Formula, Space group, System, Functional, Remark, Result, experiment
ordered SnS0.5Se1.5, "Pm, no. 6", -, PBE+D3(BJ), -, computed smallest direct gap 0.735 eV, -
Ge3Si8Sn, "C2, no. 5", -, PET-OMAD-S (machine-learned potential), -, bulk modulus 77 GPa, -
zinc silicate phase II, -, -, PBEsol, -, computed widest gap near the Fermi level 2.718 eV; computed gap between filled and empty levels 2.718 eV, "Zn2SiO4 (willemite, R-3): band gap = 5.4 eV"
Al5InN6, "Cm, no. 8", "Ga_Al (site 4 of 5), 1/10 substitution", PBEsol, -, substitution energy 1.7 eV, -
PbSi5, "P3m1, no. 156", -, PBE, -, density of states within about 0.4 eV of the Fermi level 0.145 states/eV per atom, -
Na2CeYSe4, C2/m, "(010) surface, 4.2 Å film", PBEsol, -, surface energy 0.6 J/m2, -
TaW, Imma, "(010) surface, 6.8 Å film", LDA, -, computed band gap 0.0 eV, -
CdMgO3Zn, "P3m1, no. 156", "Cu_Zn, 1/4 substitution", HSE06+D3(BJ), -, computed widest gap near the Fermi level 2.366 eV; computed gap between filled and empty levels 2.366 eV; net spin moment of the cell 1 μB; largest spin moment on one atom 0.745 μB, -
Bi2Sb2SeTe5, "Cm, no. 8", -, PBE+D3(BJ), -, mean spacing of the layers 9.950 Å, -
InGa3Se2S2, P3m1, "Br substituting for Se (site 1 of 2), 25% Br", PBE+D3(BJ), -, mean distance from the doped site to its 3 nearest neighbours 2.760 Å; change in volume per atom 0.424 %, -
PtCuTe2, P4/mmm, -, PBEsol, -, density of states within about 0.4 eV of the Fermi level 0.516 states/eV per atom, -
calcium fluoride (CaF2), -, "slab cut parallel to the (010) plane, thickness of about 7 Å, with substitution of the outermost F by Cl", PBE, -, electron affinity 2.3 eV, -
cubic Laves phase yttrium dialuminide, -, -, WC, -, density of states within about 0.4 eV of the Fermi level 0.526 states/eV per atom, -
AgCl3Li2, "Immm, no. 71", "(010)-oriented surface, 13.1 Å slab", r²SCAN, doubtful: it includes the strain energy of another functional's geometry, surface energy 0.2 J/m2, -
rock salt sodium chloride, "Fm-3m, no. 225", "(001)-oriented surface, 5.6 Å slab", PBEsol, -, ionization energy 6.8 eV, NaCl (Fm-3m): ionisation energy = 8.54 eV (photoelectric threshold)
GaInO3, "R3c, no. 161", -, PBEsol, -, density 7.002 g/cm³; mean distance to the nearest neighbour 1.978 Å; lattice constant a 5.262 Å; lattice constant c 13.80 Å; mean distance from Ga to its 6 nearest neighbours 2.023 Å, -